{"formula": "Sm3GaO6", "sg": "Cmc21", "xc": "G0W0 from r2SCAN", "remark": "4f levels left out", "computed G0W0 band gap [eV]": 5.86}
{"formula": "ScZr2Co(010) surface", "sg": "Pnma", "case": "treated as non-magnetic", "xc": "DFT (r2SCAN)", "specific surface energy [J/m^2]": 1.75}
{"formula": "Y2NiGaSn5", "sg": "Amm2", "xc": "DFT (r2SCAN)", "shear modulus [GPa]": 42, "Young's modulus (Y) [GPa]": 106}
{"formula": "Ca2GaGeN", "sg": "P21/m", "xc": "hybrid DFT (HSE06)", "computed minimum direct band gap [eV]": 1.30, "bandgap calculated with spin–orbit coupling (SOC) [eV]": 0.41}